Calculated properties

formula; symmetry; functional; remark; result
cubic Ga5Cu6Mg2; #200; DFT (r2SCAN); metallic, and in good metals electrons carry most of the heat; "bulk over shear modulus 2.02; longitudinal sound speed 5.06 km/s; transverse sound speed 2.76 km/s; mean sound speed 3.08 km/s; Debye temperature 379 K; minimum lattice thermal conductivity 1.0 W/(m K)"
In2GaAs3; I-4m2; r2SCAN+rVV10; -; "electron density of states mass 0.024 m_e; effective density of conduction states at 300 K 9.3e+16 per cm³; distance to the next conduction band 1.55 eV; hole mass 0.35 m_e; hole density of states mass 0.81 m_e; effective density of valence states at 300 K 1.8e+19 per cm³"
orthorhombic Co2CeGeN; #63; DFT (r2SCAN); -; "states at the Fermi level per eV per atom of its element (Ce 5d) 0.22; states at the Fermi level per eV per atom of its element (Ce 4f) 1.06; states at the Fermi level per eV per atom of its element (Co 3d) 0.72; states at the Fermi level per eV per atom of its element (Ge 4s) 0.017; states at the Fermi level per eV per atom of its element (Ge 4p) 0.20; states at the Fermi level per eV per atom of its element (N 2p) 0.096"
rhombohedral NbBS; #166; r2SCAN+rVV10; -; "colour CIELAB (L*) 71; colour CIELAB (a*) -1; colour CIELAB (b*) 1; colour CIELAB (C*) 2"